crystal, space group, method, N(EF) with SOC [per eV per atom], SOC-corrected cohesive energy [eV/atom]
orthorhombic LuOsB₂, "Pnma, No. 62", r2SCAN, 0.28, 6.78